zirconium thallium carbide MAX phase, p-type carriers
functional: HSE06 + SOC
thermopower S with 1e+18 carriers/cm³ at 600 K: 10 μV K⁻¹
thermopower S with 1e+19 carriers/cm³ at 600 K: 10 μV K⁻¹
thermopower S with 1e+20 carriers/cm³ at 600 K: 10 μV K⁻¹
thermopower S with 1e+21 carriers/cm³ at 600 K: 8 μV K⁻¹

trigonal Ba4Ir2O9 [P-3m1]
functional: DFT (r2SCAN)
pressure shift rate of the highest-frequency vibrational mode: 8.3 cm-1/GPa
−d ln ω_max/d ln V: 0.98
lowest mode Grüneisen parameter γi, excluding modes below 50 cm-1: -3.5
bulk modulus: 89 GPa

CdAlSbTe [R3m]
functional: r2SCAN+rVV10
percent change in lattice parameter a per 1% change in volume: 0.35
% change in c per 1% change in cell volume: 0.29

monoclinic thallium(I) molybdate [C2]
functional: DFT (r2SCAN)
εs: 19.9